Simulation summary

At the DFT (PBEsol) level, the (100) surface plane of SnPtO4 [Cmmm, #65] (16.3 Å slab) shows a surface energy γ of 1.58 J/m^2.

At the r²SCAN+SOC level, the (11-20) surface plane of La5NS4 [R-3m, #166] (4.0 Å slab) shows a density of electronic states g(E) within roughly 0.2 eV on either side of the Fermi level of 0.922 states/eV per atom.

At the DFT (PBEsol) level, the (100) surface plane of ErCo2Ge2 [I4/mmm, #139] (7.8 Å slab) shows a calculated band gap of 0.00 eV.

According to r2SCAN meta-GGA, the (001) surface of Ca2NH [Fd-3m] (12.5 Å film) has an ionization potential of 3.07 eV.

At the r²SCAN+D3(BJ) level, an isolated sheet of SnTaVS6 [Cm, #8] (1L) shows a spin polarisation of the electronic states near the Fermi level of 90.24 % and a largest local magnetic moment (spin contribution) of 1.673 μ_B.

According to DFT (PBEsol), a neutral Sn vacancy in Sc10Sn3Sb3 [P-62m] (32-atom cell) has a density of electronic states g(E) within roughly 0.4 eV on either side of the Fermi level of 0.949 states/eV per atom.

At the HSEsol level, the (100) surface of Zr2Ni2Sn [P42/mnm] (7.0 Å film) shows a WF of 3.67 eV.

At the r2SCAN meta-GGA level, W4Ni3 [Cm, #8] shows a lattice parameter a of 11.74 Å, a unit-cell edge length b of 2.643 Å, a lattice parameter c of 6.659 Å, a mass density of 15.72 g/cm3, a nearest-neighbor distance averaged over all atoms of 2.586 Å and a β angle of the conventional unit cell of 111.2 deg.

According to HISS, Fe3Al2B2 [Cmmm] has a magnetic moment of 0.62 μB per atom.

At the r2SCAN meta-GGA level, a neutral vacant nitrogen site (Va_N) (next to 5 Ti and 1 V) in ZrTi4VN6 [P1, #1] (36-site supercell) shows a density of electronic states g(E) within roughly 0.4 eV on either side of the Fermi level of 0.435 states/eV per atom.

At the r2SCAN meta-GGA level, HfFe4Ni [F-43m, #216] shows a B_0 of 161 GPa.

According to rVV10, Ni2CuTe4S2 [Cm, #8] (remark: doubtful: the cell and its end members may not have kept one structure) has a mixing enthalpy with respect to C2/m Ni2CuTe6 and C2/m Ni2CuS6 of 23.59 meV per atom.

At the DFT-LDA level, the (100) surface of LiFeN [Pmn21] (5.7 Å film) shows a calculated band gap of 0.00 eV.

According to HSE06 hybrid DFT, neutral antisite indium on the zinc sublattice (In_Zn) in Zr2ZnIn [P4/mmm, #123] (32-site supercell) has a density of electronic states g(E) within roughly 0.4 eV on either side of the Fermi level of 0.663 states/eV per atom.

At the N12 level, a neutral vacant palladium site (Va_Pd) (10-fold site) in Pd6Sn2P [P31m, #157] (27-site supercell) shows a density of electronic states g(E) within roughly 0.4 eV on either side of the Fermi level of 0.307 states/eV per atom.

At the DFT (PBEsol) level, a molybdenum dopant on a vanadium site (Mo_V) in Ta5VSn2 [P-4m2, #115] (1-in-4 replacement) shows a density of electronic states g(E) within roughly 0.4 eV on either side of the Fermi level of 1.030 states/eV per atom.